First-principles data

- one adsorbed Mg atom on an Mo(211) substrate: r2SCAN+rVV10 (remark: the slab's magnetism may be an artefact) distance to the closest Mo atom at the energetically most favorable site 2.81 Å, perpendicular height over the clean surface's highest atom, in the most favorable site 1.55 Å, Bader charge at the lowest-energy site 1.17 e, Hirshfeld spin moment (absolute value) of the adsorbed atom at its global-minimum adsorption site 0.02 μB